| Compound | Symmetry | Case | Functional | Result | experiment |
|---|---|---|---|---|---|
| InScO3 | R3c | - | DFT (PBE) | hole mass (harmonic mean over directions) 1.805 m_e; shear modulus (Hill average) 67.73 GPa; Young's modulus (Hill average) 178.2 GPa; elastic constant C11 275.1 GPa; elastic constant C12 138.4 GPa | - |
| Lu3In2As5 | C2/m | - | DFT-LDA | density of states within about 0.2 eV of the Fermi level 0.220 states/eV per atom | - |
| C49 HfSi2 | Cmcm | - | DFT (PBEsol) | density of states within about 0.2 eV of the Fermi level 0.221 states/eV per atom; shear modulus (Hill average) 102.3 GPa; Young's modulus (Hill average) 246.5 GPa; energy relative to the Fddd structure -47.32 meV/atom; Poisson's ratio (Hill average) 0.205; longitudinal speed of sound in a polycrystal 5.801 km/s | - |
| orthorhombic TaMoW2 | Pmmm | - | WC | volume 16.1 Å³/atom | - |
| epsilon-Ti2N | P42/mnm | +1% biaxial strain in the (001) plane | DFT (PBE) | lattice constant a 5.004 Å; lattice constant c 3.021 Å; density 4.818 g/cm³; mean distance to the nearest neighbour 2.082 Å; shortest distance from Ti to its first shell of neighbours 2.082 Å; longest distance from Ti to its first shell of neighbours 2.105 Å | unstrained Ti2N (P42/mnm): density = 4.91 g/cm³ (X-ray density); unstrained Ti2N (rutile, P42/mnm): a = 4.945, c = 3.034 Å |
| AlSiGeNbO8 | I-4m2 | - | DFT-LDA | formation energy -2.72 eV/atom | - |
| SnS | - | sheet | DFT (PBE) | lowest optical phonon at the zone centre (negative if imaginary) 55.86 cm⁻¹ | - |
| trigonal CoFe | P-3m1 | under biaxial strain of -0.5% in the (10-10) plane | MACE-MPA-0 (machine-learned potential) | energy relative to the unstrained cell 0.311 meV/atom; mean in-plane stress, positive in tension -0.945 GPa | - |